Calculated properties

Q: What does G0W0@r2SCAN + r2SCAN relaxation energies give for Ir at a substitutional site in germanium (remark: an unsure finite-size correction; spin-orbit coupling matters here, and is left out; less sure for a partly filled d or f shell; not converged with the cell's size; not checked against measurements)?
A: The transition level above valence band (+1/0) is 0.18 eV and the transition level above valence band (0/-1) is 0.49 eV.

Task: estimate the PBEsol on r2SCAN geometries result for Ni on the N site in dimolybdenum nitride (I4$_1$/amd, tetragonal) (remark: not checked against measurements; the host's order may not be its lowest; the perfect host can distort, which makes this less sure).
Answer: solution energy (against bulk Ni and N2) 4.12 eV

Task: estimate the r2SCAN+rVV10 result for an 8-layer stack of WSe2 in AbA BcB CaC AbA BcB CaC AbA BcB stacking (sites lettered from the bottom, anions in capitals) (remark: not checked against measurements).
Answer: mean electrostatic potential at layer 5's atoms minus layer 4's (from the bottom) -49.1 mV, electron transfer upward from layer 4 to layer 5 1.45 ×10¹² cm⁻², mean electrostatic potential at layer 6's atoms minus layer 5's (from the bottom) -49.1 mV, electron transfer upward from layer 5 to layer 6 1.45 ×10¹² cm⁻², mean electrostatic potential at layer 7's atoms minus layer 6's (from the bottom) -49.1 mV and electron transfer upward from layer 6 to layer 7 1.44 ×10¹² cm⁻²

Task: estimate the r2SCAN+rVV10 result for the reaction Si2H6(g) → SiH3* + SiH3* (dissociative adsorption) at the two atoms of one dimer (bare Si and bare Si) on otherwise H-covered Si(001)-2×1, with one Sb atom in the nearest like top site that isn't bonded to the site (no H on Sb, 2.36 nm² cell).
Answer: length of the new Si-Si bond in the product (shorter of two) 2.34 Å and length of the new Si-Si bond in the product (longer of two) 2.34 Å